First-principles data

formula; symmetry; theory; remark; magnetic moment per atom [μ_B/atom]
Zr2Te5; Pmma; r²SCAN+rVV10; -; 0.00
Ra9Pd6O2; R-3; r²SCAN; -; 0.00
Hf3CoIrCuInSb2; P3m1; r²SCAN; -; 0.00
KSr2NClF; P3m1; r²SCAN; -; 0.00
Ba4Zr3TeO12; Im-3m; r²SCAN; -; 0.00
Nb2Si; P6222; GGA-PBEsol; -; 0.00
BaSr2La9Cu6N12; C2/m; r²SCAN; -; 0.00
PdInGa; F-43m; r²SCAN; -; 0.00
Li2WO2(OH)4; C2/m; r²SCAN+D4; -; 0.00
BaCaTe2; P63/mmc; r²SCAN+rVV10; -; 0.00
LaHfO3F; Cc; r²SCAN; -; 0.00
Cd5SeS4; I4/m; r²SCAN; -; 0.00
Zr4Ni2N; Fd-3m; r²SCAN; -; 0.00
Ca4CdO5; C2/m; r²SCAN; -; 0.00
Sc6As5S; C2/m; r²SCAN; -; 0.00
WPd; Pmma; GGA-PBEsol; -; 0.00
Hf3HgB4Bi; P3m1; GGA-PBEsol; -; 0.00
(NH4)3LiSn4F12; P1; HSEsol; -; 0.00
HfMoB4; P6/mmm; r²SCAN; -; 0.00
Ag16AuTa15O48; R-3; r²SCANh; -; 0.00
Sr5EuYAl(BO3)6; P1; r²SCAN; the magnetic order is undecided; 0.22
BiScSnO6; P4_2nm; r²SCAN+rVV10; -; 0.00
Cu2ReBr6; P2_1/c; r²SCAN+rVV10; -; 0.00
Li2Sr2Mg2SiTe3; P-3m1; r²SCAN; -; 0.00
ScSbSi2S6; R3; r²SCAN+rVV10; -; 0.00
Pd2HgAl; P4/mmm; r²SCAN; -; 0.00
TiGe2O6; P321; HSE; -; 0.00
Sc6B6N2HF; R3m; r²SCAN; -; 0.00
BaYScO4; Pnma; r²SCAN; -; 0.00
Th2ZrN4; Pbam; r²SCAN; -; 0.00
wurtzite ZnS; -; HSE06+D3; -; 0.00
YTiNb2S6; P6_322; r²SCAN; -; 0.00